Compound  Case  Functional  Remark  Magnitude of the electrostatic potential step across a lone α-In2Se3-type Ga2Se3 layer on this lattice [V]  Change in the electrostatic potential step (vacuum above minus below) [mV]  Switchable 2D polarization (half the magnitude of the change in the vertical dipole per area) [pC/m]  Interlayer binding energy (in AbBcA BcCaB stacking) [meV/Å²]
bilayer of α-In2Se3-type Ga2Se3 (fourfold side down) sliding from AbBcA BcCaB to AbBcA CaAbC stacking  stacking listed bottom to top, anions in uppercase  r2SCAN+rVV10  not checked against measurements  1.285  -20.2  0.090  16.31